Computed values

When an O atom (neighbours Zn at 1.95 Å (which has 5 O), Zn at 1.99 Å (4 O), Zn at 2.15 Å (4 O), In at 2.15 Å (6 O); 3.72 Å from the defect) at an O vacancy holding one H (charge -1; as H on metal; the missing O was bonded to 1 In, 1 Ga and 2 Zn; nearest metals Ga at 1.9 Å, Zn at 2.0 Å, In at 2.2 Å, Zn at 2.7 Å and Ga at 3.5 Å) in low-density amorphous InGaZnO$_4$ (5.53 g/cm³) is calculated with DFT-r2SCAN (remark: such values missed their lab check; a learned potential made the glass; it may ionize in a larger cell; metals trap two of the electrons, and in HSE06 such forms are almost never as stable as charge +1; the sign means little, as η is near 1), the ¹⁷O NMR quadrupolar coupling parameter C_Q is 1.78 MHz and the EFG asymmetry parameter η is 0.82.